Simulation summary

| formula | theory | remark | d_TS(Mo-Cl), breaking bond [Å] | ν‡ (magnitude of the imaginary frequency, fixed slab) [cm^-1] | q_Bader(ads) at the TS [e] | ZPE correction to E_a,fwd [eV] |
|---|---|---|---|---|---|---|
| reaction MoCp2Cl2* → MoCp2Cl* + Cl* on Mo(110) | rev-vdW-DF2 | it probably has a faster way to split; further bonds break past the saddle | 3.16 | 99 | -1.77 | -0.01 |